Simulation summary

At the DFT-r2SCAN level, a N–C defect pair (Nᵢ–C_Si) in silicon (charge -1, Cs symmetry, local vibrational mode: the 2nd highest of 5) shows an isotopic shift in harmonic frequency on replacing the defect's ¹⁴N with ¹⁵N of -0.9 cm^-1 and a harmonic isotope shift ν(¹³C) − ν(¹²C) for substitution of the defect C atom of -19.1 cm^-1. According to DFT-r2SCAN, N on O's site in monoclinic HfO2 in P21/c (charge +4, at a 3-fold site of O, C1 symmetry, local vibrational mode: the highest of 2) (remark: its lab check passed, but had no case like this) has an isotopic shift in harmonic frequency on replacing the defect's ¹⁴N with ¹⁵N of -22.5 cm^-1.